Calculated properties

crystal & system & functional & remark & result \\
\hline
an isolated pair of neutral O and Mn atoms & lowest electronic state found, spin-unrestricted & scalar-relativistic LDA & unlike r2SCAN's & 2M_S at R = 0.4 Å 1; 2M_S at R = 1.2 Å 1 \\
isolated system of one neutral yttrium atom and one neutral tantalum atom & different orbitals for different spins, lowest state found & scalar-relativistic PBE0 & unlike r2SCAN's & 2M_S at R = 1.4 Å 2; 2M_S at R = 1.5 Å 2; 2M_S at R = 1.6 Å 2; 2M_S at R = 1.8 Å 2 \\
isolated system of one neutral tungsten atom and one neutral osmium atom & different orbitals for different spins, lowest state found & scalar-relativistic ωB97M-V & unlike r2SCAN's & 2M_S at R = 0.45 Å 0.00; 2M_S at R = 1.3 Å 0.00 \\
isolated system of one neutral zirconium atom and one neutral bismuth atom & different orbitals for different spins, lowest state found & scalar-relativistic r2SCAN & - & 2M_S at R = 0.35 Å 1; 2M_S at R = 0.4 Å 3; 2M_S at R = 0.45 Å 5; 2M_S at R = 0.5 Å 3; 2M_S at R = 0.6 Å 1; 2M_S at R = 0.7 Å 1 \\
isolated system of one neutral potassium atom and one neutral tin atom & different orbitals for different spins, lowest state found & scalar-relativistic r2SCAN & - & 2M_S at R = 1.2 Å 1; 2M_S at R = 1.3 Å 1; 2M_S at R = 1.4 Å 1; 2M_S at R = 1.5 Å 1; 2M_S at R = 1.6 Å 1; 2M_S at R = 1.8 Å 1 \\
an isolated pair of neutral C and W atoms & lowest electronic state found, spin-unrestricted & scalar-relativistic r2SCAN & - & 2M_S at R = 1.3 Å 2; 2M_S at R = 1.4 Å 2; 2M_S at R = 1.5 Å 2 \\
an isolated pair of neutral Ga and Re atoms & lowest electronic state found, spin-unrestricted & scalar-relativistic ωB97M-V & unlike r2SCAN's & 2M_S at R = 1.2 Å 0.00; 2M_S at R = 1.4 Å 2 \\
isolated system of one neutral vanadium atom and one neutral cobalt atom & different orbitals for different spins, lowest state found & scalar-relativistic r2SCAN & spin-contaminated, so the true ground state's may differ & 2M_S at R = 0.25 Å 0.00; 2M_S at R = 0.3 Å 0.00; 2M_S at R = 1.8 Å 2 \\
isolated system of one neutral rubidium atom and one neutral lanthanum atom & different orbitals for different spins, lowest state found & scalar-relativistic r2SCAN & spin-contaminated, so the true ground state's may differ & 2M_S at R = 3.25 Å 2 \\
isolated system of one neutral hydrogen atom and one neutral krypton atom & different orbitals for different spins, lowest state found & scalar-relativistic r2SCAN & - & 2M_S at R = 0.05 Å 1; 2M_S at R = 0.07 Å 1; 2M_S at R = 0.1 Å 1; 2M_S at R = 0.125 Å 1; 2M_S at R = 0.15 Å 1; 2M_S at R = 0.2 Å 1 \\
isolated system of one neutral neon atom and one neutral tellurium atom & different orbitals for different spins, lowest state found & scalar-relativistic ωB97M-V & unlike r2SCAN's & 2M_S at R = 0.3 Å 0.00 \\
isolated system of one neutral beryllium atom and one neutral iridium atom & different orbitals for different spins, lowest state found & scalar-relativistic r2SCAN & - & 2M_S at R = 0.45 Å 1; 2M_S at R = 0.5 Å 1; 2M_S at R = 0.6 Å 1; 2M_S at R = 0.7 Å 1; 2M_S at R = 0.8 Å 1; 2M_S at R = 0.9 Å 1 \\